DFT results

With PBEsol on rescaled r2SCAN geometries, we obtain for cleavage through a sheet of Pd on Ir sites in the (111) plane of Ir (Fm-3m) (3.91 Pd per nm² or 1 per 4 primitive cells of the plane, neutral cell, cut between atomic planes 2.22 Å apart) (remark: the same calculation in r2SCAN missed its lab check) a relaxed ΔW_sep per Pd atom (bulk-to-surface E_seg, negative if embrittling) of -0.52 eV and a change in relaxed work of separation ΔW_sep/W_sep,0 relative to the pure crystal of -6.1 %.
With r2SCAN ΔSCF on r2SCAN+rVV10 geometries, we obtain for a C atom (in C3H6O; bonded to O and 2 C, and to O of the surface) of reacted acetone (turned into C3H7O2 (with OH from the slab, on Ti)) on hydroxylated anatase TiO2(001), with 4.7 terminal OH per nm² (coverage 0.78 per nm²) (remark: the real surface's full reconstruction is left out; other products may be lower) an EB(C 1s) (adsorbate-free surface E_vac = 0, calibrated to one experimental line) of 293.48 eV.
Calculations on the reaction ZrBr₂* + H* -> ZrBr* + HBr* on silicon-terminated ZrSi₂(021) (axis order c < a < b) with optB88-vdW//rev-vdW-DF2 (remark: the same calculation in rev-vdW-DF2 missed its lab check; only an estimate, as no saddle converged) yield a transition-state energy relative to the separately adsorbed reactants of 2.09 eV.
Calculations on a free-standing HfO₂ slab (parent phase: tetragonal P42/nmc, orientation: (101), cation layers: 6) (indexed on a 3.6 × 3.6 × 5.2 Å cell, with 2 H2O taken up on each face, doped with 2 Al for Hf and 1 O vacancy per 45 Å² cell, dopants in the outermost cation layer at the face with the lower vacuum level before doping) with r2SCAN+rVV10 (remark: not checked against measurements; includes the doped film's leaving its phase; sensitive to the arrangement of H) yield an average bond-vector distortion on doping, cation layer 1 counted from the higher-vacuum-level face of the undoped film of 0.08 Å, an average bond-vector distortion on doping, cation layer 2 counted from the higher-vacuum-level face of the undoped film of 0.19 Å, an average bond-vector distortion on doping, cation layer 3 counted from the higher-vacuum-level face of the undoped film of 0.36 Å, an average bond-vector distortion on doping, cation layer 4 counted from the higher-vacuum-level face of the undoped film of 0.48 Å, an average bond-vector distortion on doping, cation layer 5 counted from the higher-vacuum-level face of the undoped film of 0.55 Å and an average bond-vector distortion on doping, cation layer 6 counted from the higher-vacuum-level face of the undoped film of 1.01 Å.
With PBE0-D3(BJ) on r2SCAN+rVV10 geometries, we obtain for the reaction Si-O + H2 → Si-H + H-O of one molecule with one Si-O bond in glassy MgSiO₃ (at one 1.62 Å bond picked for a low product, with the attacked Si bonded to 4 O, and the leaving O to 1 Si and 2 Mg at angles of 91° and 170° to the bond) (remark: barely checked against measurements; a learned potential made the glass; other bonds change too; probably about 0.2 eV too low, to judge by coupled cluster on molecules; the search is unsure in glasses with a metal) a relative TS energy ΔETS (w.r.t. the gas-phase reactant and guest-free glass) of 2.52 eV.
With HSE06-D3(BJ)//r2SCAN+rVV10, we obtain for the reaction AsH3(g) + Cl* → AsH2* + HCl(g) (exchange with a surface group; the molecule's H atom bonds to the surface group's Cl atom, and the rest of the molecule stays on the surface) at a surface Ga atom on otherwise clean GaP(110) surface (a neighbouring P bears H, 1.25 nm² cell) (remark: not checked against measurements; the barrier may be largely the molecule's release from another site) a barrier height ΔE‡ referenced to the adsorbed reactant state of 1.42 eV, a transition-state energy relative to the separated reactants of 0.26 eV, a back-reaction barrier from the surface-bound products of 0.04 eV and an overall ΔE‡ including the desorption step (greatest rise from any state to any that follows it) of 1.88 eV.
Calculations on the reaction Cd* + F* + Ga(NMe2)3(g) → Cd(NMe2)* + GaF(NMe2)2(g) at a top Cd atom (originally bonded to 7 F) on CdF₂ (111) surface (1.50 nm² cell) with HSE06-D3(BJ)//r2SCAN+rVV10 (remark: not checked against measurements; a state may be metastable) yield a ΔE_rxn for the ligand-uptake step of 0.21 eV.
With r²SCAN, we obtain for the Mg_Hf-Ti_Hf associate in orthorhombic hafnium(IV) oxide (Pca2₁, no. 29) (in its lowest form at each charge) (remark: the pair may not be bound; its two charges lie on unlike sites or axes; not checked against measurements) a transition level ε(3−/2−) measured from the VBM of 3.74 eV, a rate of change with pressure of ET − EV for the (-2/-3) level of 29 meV/GPa and a d(EC − ET)/dp, -2/-3 level of -18 meV/GPa.
With LAK ΔSCF on r2SCAN geometries, we obtain for an In atom (with a share of the trapped electrons; neighbours O at 2.15, 2.23, 2.25 and 2.31 Å; nearest metal Ga at 2.74 Å; 1.59 Å from the defect) at an O vacancy (charge 0; the missing O was bonded to 1 In and 2 Ga; nearest metals In at 1.6 Å, Ga at 1.7 Å, Ga at 2.4 Å, Ga at 3.2 Å and Ga at 3.7 Å) in amorphous indium-gallium oxide (1:2 In:Ga) (remark: not checked against measurements; a learned potential made the glass) an In 3d BE shift vs. mean In BE of the defect-free film of -0.16 eV.
Calculations on ordered Ag-for-Mo substitution (1 per 16 Mo sites) in molybdenum (Im3̄m, no. 229) (neutral Mo15Ag cell of symmetry Pm-3m, in tension along [100], other stresses relaxed) with r²SCAN yield a volume change at 12.5% tensile strain of 4.2 %, a volume change at 13.8% tensile strain of 4.2 % and a volume change at 15% tensile strain of 4.3 %.
With PBE0-D4//rev-vdW-DF2, we obtain for solid Ir(C5Me5)(cod) (molecular crystal, space group P21/c, 4 formula units per primitive cell, hypothetical packing copied from the Co analogue) (remark: the same calculation in rev-vdW-DF2 missed its lab check on differences between like compounds; melting and decomposition are ignored; this method overstates metal-organics' vapor pressures, on average over tenfold) a base-10 logarithm of the vapor pressure in Pa at 25 °C of 0.2, a base-10 logarithm of the vapor pressure in Pa at 75 °C of 2.5, a base-10 logarithm of the vapor pressure in Pa at 125 °C of 4.2, a base-10 logarithm of the vapor pressure in Pa at 175 °C of 5.6 and a T_sub at a vapor pressure of 1 Torr of 339 K.
With r2SCAN+rVV10//rev-vdW-DF2, we obtain for the reaction SiH3CH3* → SiH2CH3* + H* on Si-terminated TaSi2(10-12) precovered with 7.9 Br per nm² (1.53 nm² cell) (remark: the same calculation in rev-vdW-DF2 missed its lab check on clean surfaces' barriers; the layer has a lower arrangement that the search missed; the surface itself rearranges; the layer rearranges into a higher form than its reference, and a lower one may exist; may include a further rebuilding of the surface; only an estimate, as no saddle converged) an energy of the activated complex relative to the reactant in the gas phase of 0.96 eV and a coverage-induced shift of the transition-state energy from its clean-surface value, both relative to the gas phase of 1.80 eV.